DFT results

Compound & Symmetry & System & Functional & Remark & Result \\
\hline
wurtzite GaN & P63mc & Fe on Ga's site, net spin 5 μB at charge 0 and 4 μB at charge -1 & HSE06 & this level is far from its measurements; such values missed their lab check & E(q = 0, Req of q = -1) − E(q = 0, Req of q = 0) 0.55 eV; Huang–Rhys factor in charge state 0, starting from the geometry of charge state -1 7.5; energy of the effective phonon mode at charge 0, 1D configuration coordinate for the 0/-1 transition 68 meV; E(q = -1, Req of q = 0) − E(q = -1, Req of q = -1) 0.53 eV; Huang–Rhys factor in charge state -1, starting from the geometry of charge state 0 7.6; energy of the effective phonon mode at charge -1, 1D configuration coordinate for the 0/-1 transition 64 meV \\
monoclinic HfO2 & No. 14 & Te replacing O (TeO), on the O site with 4 Hf neighbours at a mean 2.20 Å, net spin 1 μB at charge +5 and 0 μB at charge +4, in a metastable form at charge +5 & HISS & it has rearranged away from the named sites; one charge is never the lowest (negative U); an unsure charge correction; such values missed their lab check & E(q = +5, Req of q = +4) − E(q = +5, Req of q = +5) 1.01 eV; Huang–Rhys factor in charge state +5, starting from the geometry of charge state +4 35; energy of the effective phonon mode at charge +5, 1D configuration coordinate for the +5/+4 transition 23 meV; E(q = +4, Req of q = +5) − E(q = +4, Req of q = +4) 1.25 eV; Huang–Rhys factor in charge state +4, starting from the geometry of charge state +5 43; energy of the effective phonon mode at charge +4, 1D configuration coordinate for the +5/+4 transition 24 meV \\
HfZrO4 & Pc & vacancy of Zr, net spin 0 μB at charge 0 and 1 μB at charge -1 & r2SCAN & the same atoms are lower as another defect; a lower electronic state was found; such values missed their lab check & E(q = 0, Req of q = -1) − E(q = 0, Req of q = 0) 1.37 eV \\
α-quartz SiO2 & - & Se replacing O (SeO), net spin 2 μB at charge +2 and 1 μB at charge +1, in a metastable form at charge +2 & r2SCAN & such values missed their lab check & E(q = +1, Req of q = +2) − E(q = +1, Req of q = +1) 1.71 eV \\
diamond cubic Si & - & complex formed by Fe in an interstitial position and H in an interstitial position (Fe_i–H_i), net spin 2 μB at charge +1 and 3 μB at charge 0, in a metastable form at charge 0 & HSE06 & from an extrapolated curve; such values missed their lab check & E(q = 0, Req of q = +1) − E(q = 0, Req of q = 0) 0.43 eV \\
zinc blende Si0.5Ge0.5 & - & Ge vacancy (VGe), an ordered alloy, net spin 2 μB at charge -2 and 1 μB at charge -3 & HSE06 & the same atoms are lower as another defect; the spin is unsure; it has rearranged away from the named sites; such values missed their lab check & E(q = -3, Req of q = -2) − E(q = -3, Req of q = -3) 0.79 eV \\
beta-Si3N4 & - & Sb replacing N (SbN), on the N site with 3 Si neighbours at a mean 1.74 Å, net spin 0 μB at charge +4 and 1 μB at charge +3 & HSE06 & it has rearranged away from the named sites; an unsure charge correction; such values missed their lab check & E(q = +4, Req of q = +3) − E(q = +4, Req of q = +4) 0.85 eV; Huang–Rhys factor in charge state +4, starting from the geometry of charge state +3 26; energy of the effective phonon mode at charge +4, 1D configuration coordinate for the +4/+3 transition 27 meV; E(q = +3, Req of q = +4) − E(q = +3, Req of q = +3) 0.89 eV; Huang–Rhys factor in charge state +3, starting from the geometry of charge state +4 26; energy of the effective phonon mode at charge +3, 1D configuration coordinate for the +4/+3 transition 28 meV \\
InGaZnO4 & No. 10 & complex formed by H in an interstitial position and an O self-interstitial (H_i–O_i), with its cations ordered, net spin 1 μB at charge 0 and 0 μB at charge -1 & HISS & one charge is never the lowest (negative U); such values missed their lab check & E(q = 0, Req of q = -1) − E(q = 0, Req of q = 0) 1.38 eV; E(q = -1, Req of q = 0) − E(q = -1, Req of q = -1) 1.84 eV \\
4H-SiC & No. 186 & Mo replacing Si (MoSi), on the quasi-cubic site of Si, net spin 1 μB at charge +1 and 2 μB at charge 0 & HISS & such values missed their lab check & E(q = +1, Req of q = 0) − E(q = +1, Req of q = +1) 0.37 eV; Huang–Rhys factor in charge state +1, starting from the geometry of charge state 0 4.4; energy of the effective phonon mode at charge +1, 1D configuration coordinate for the +1/0 transition 77 meV; E(q = 0, Req of q = +1) − E(q = 0, Req of q = 0) 0.37 eV; Huang–Rhys factor in charge state 0, starting from the geometry of charge state +1 4.5; energy of the effective phonon mode at charge 0, 1D configuration coordinate for the +1/0 transition 76 meV \\